B2GP-PLYP-D3(BJ)//ωB97X-D3(BJ) run on the gas-phase dissociative electron attachment e⁻ + InH2(OEt) → InH2 + OEt⁻ (remark: not checked against measurements) finished: minimum energy thermochemically required for the reaction at 0 K = 1.78 eV
r2SCAN+rVV10 run on amorphous SiO2 surface bearing 4.1 OH per square nanometer, etch step (*O)3Si(OH) + H3PO4(g) → (*O)2Si(OH)(OPO(OH)2) + *OH (H3PO4 breaking the Si-O back bond), Si center with Si-O distances of 1.59, 1.62, 1.64 and 1.65 Å before reaction, 1.65 Å bond cleaved, 1.45 nm² simulation cell (remark: one patch of a glass that a learned potential made; one site of one small amorphous model; the surface is metastable, as it has a lower form; charges from the smooth valence density) finished: Bader charge on the reacting Si in the TS = 3.23 e, Bader charge on the reacting H in the TS = 0.70 e
rev-vdW-DF2 run on DMAC (AlMe2Cl) on bare Ru(10-10), adsorbed as the whole molecule, 1.09 per square nanometre (remark: the same calculation in r2SCAN+rVV10 missed its lab check; at best metastable, as a reacted form is lower in r2SCAN+rVV10) finished: adsorption energy referenced to half a gas-phase [AlMe2Cl]2 molecule = -2.02 eV
ωB97M-V/C-PCM//B3LYP-D4 run on the aqueous cleavage of the Ge-H bond of GeH(GeH3)(OH)-H (a cluster model of germanium) by OH⁻, 3 further explicit waters, etchant at 1 mol/L, associative path (remark: this method missed its lab check) finished: Gibbs energy change ΔG for forming the prereaction complex from the separated reactants at 25 °C = 9.7 kJ/mol, activation free energy ΔG‡ from the isolated reactants to TS1 at 25 °C (H transfer with formation of the Ge-O bond) = 34.0 kJ/mol, ΔG(INT1, adduct) at 25 °C relative to separated reactants = 22.6 kJ/mol, G(TS2) − G(separated reactants) for the Ge–H bond-breaking step at 25 °C = 100.4 kJ/mol, ΔG(IM2) relative to isolated reactants (bond cleaved, new group on central atom, T = 25 °C) = 84.9 kJ/mol, relative Gibbs energy of the third transition state (hydrogen transfer, 25 °C, separated reactants = 0) = 91.7 kJ/mol
ωB97M-V//ωB97X-D3(BJ) run on the gas-phase dissociative ionization e⁻ + EtSH → CH3CH2S⁺ (rearranged) + H + 2 e⁻, parent molecule: ethanethiol (remark: not checked against measurements) finished: minimum energy thermochemically required for the reaction at 0 K = 10.80 eV
HSE06 run on a-SiO2/a-InGaZnO4 interface with a nearby oxygen vacancy, at a depth of 6.4 Å in amorphous InGaZnO4 from interface 1, with 1 Ga, 1 In and 1 Zn nearest neighbors (remark: one site in one model; shallow levels aren't counted; a nearby site is lower; a lower state of another sort isn't counted; a lower structure may be missing) finished: stable charge state across the a-InGaZnO4 band gap = 2 e
r²SCAN run on In-Ga-Zn oxide (amorphous, 2:1:1 metal atomic ratio), O atom (bonded to 1 In, 1 Ga and 1 Zn; to 2 In, 1 Ga and 1 Zn without the defect; 3.09 Å from the defect) at interstitial H (charge -1; as H on metal; nearest metals Zn at 1.7 Å, In at 1.9 Å, In at 2.6 Å, Zn at 2.7 Å and In at 3.0 Å) (remark: not checked against measurements; a learned potential made the glass; usually not the lowest form at this charge; without the cell's charged background, about 0.2 eV higher per unit of positive charge; with the core hole its sign may differ) finished: initial-state oxygen 1s core-electron binding energy minus its mean value in the film without defects = -0.07 eV, initial-state oxygen 1s core-electron binding energy minus that of the same atom without the defect = -0.19 eV
LDA run on Sr:ZrO2 in the antipolar Pbca phase, 3.12 cation% Sr, with compensating V_O on 1.56% of O sites, polar-phase (001) in-plane lattice, ε_∥ = -3%, this phase in its lowest-energy epitaxial orientation, single quasirandom Zr31SrO63 supercell (remark: not checked against measurements) finished: minimum pseudocubic lattice parameter = 4.871 Å, second-longest pseudocubic lattice parameter = 5.066 Å, maximum pseudocubic lattice parameter = 5.271 Å